{"compound": "wurtzite MgS", "space_group": "P63mc", "method": "PBEsol", "theoretical energy gap [eV]": 3.3}
{"compound": "LaSi2TaO8", "space_group": "I-4m2, no. 119", "method": "r2SCAN", "theoretical energy gap [eV]": 3.5}
{"compound": "TiSn2S4Se2", "space_group": "C2/m, no. 12", "system": "ultrathin sheet, 1 layer", "method": "PBE+D3(BJ)", "theoretical energy gap [eV]": 0.0}
{"compound": "ordered Hf0.5Zr0.5O2", "space_group": "Pmmn, no. 59", "method": "PBE0@PBE", "theoretical energy gap [eV]": 7.0}
{"compound": "BC8 elemental silicon", "system": "(110) face, 9.4 Å film, hydrogen-capped", "method": "PBE", "theoretical energy gap [eV]": 0.5, "experiment": "bulk Si (BC8, Ia-3): band gap = 0.03 eV (direct)"}
{"compound": "InGaZnO4", "space_group": "R3m", "system": "(11-20) surface, 6.7 Å film", "method": "r2SCAN", "theoretical energy gap [eV]": 2.1, "experiment": "bulk InGaZnO4 (phase not stated): band gap = 3.4 eV"}
{"compound": "wurtzite AlN", "space_group": "P63mc", "system": "(10-10) surface, 13.5 Å film", "method": "HSE06@PBE", "theoretical energy gap [eV]": 3.9, "experiment": "bulk AlN (2H wurtzite, P63mc): band gap = 6.3 eV (direct)"}
{"compound": "CuIr", "space_group": "P4/mmm, no. 123", "method": "PBEsol", "theoretical energy gap [eV]": 0.0}